Computed values

1. α-cristobalite SiO2(101) with 4.9 single silanols per nm², band of the Si-O stretch of OH bonded to Si (mixed with the bend of OH bonded to Si; motion of the slab's own bonds; the lower in wavenumber of 2 such; 3 modes per cell) at the reacting site before the step O-H* + Hf(MeCp)2Me(OMe) → O-Hf(MeCp)2Me* + MeOH, 1.6 nm² cell: r2SCAN+rVV10 mean internuclear distance r of the bonds taking part in the stretch 1.630 Å, bond-projected interatomic force constant in Cartesian coordinates 26.3 eV/Å², relative contribution of the named vibration to the band 52 %
2. bare silicon (001) surface with a 2×1 reconstruction, band of the Ge-Si stretch of SiH3 bonded to Ge (one mode per cell) at the reacting site after the step SiH4(g) → SiH3* + H* (at neighbouring atoms of two dimers in one row (bare Si and bare Ge)), lateral cell size 2.4 nm²: rev-vdW-DF2 (remark: the product may have lower forms) mean internuclear distance r of the bonds taking part in the stretch 2.387 Å
3. a-InGaZnO4 with 6.9 surface OH sites per nm², band of the Sn-O stretch of OH bonded to Sn (one mode per cell) at the reacting site after the step O-SnMe3* + H2O → O-SnMe2(OH)* + CH4 (earlier: SnMe4 binds at O-H and loses Me as CH4), lateral cell size 1.2 nm²: GGA-PBEsol (remark: one small patch, and a learned potential made the glass; another conformer than in r2SCAN+rVV10; the product may have lower forms) mean internuclear distance r of the bonds taking part in the stretch 1.983 Å
4. β-Si3N4(0001) (NH2: 6.0 nm⁻², NH: 6.0 nm⁻²), band of the symmetric N-H stretch of hydrogen-bonded NH2 bonded to Ru and Si (one mode per cell) at the reacting site after the step Ru(dmbd)(CO)3 → Ru(dmbd)(CO)2* + CO (dmbd = 2,3-dimethylbutadiene), lateral cell size 1.5 nm²: GGA-PBEsol (remark: the product may have lower forms) mean internuclear distance r of the bonds taking part in the stretch 1.037 Å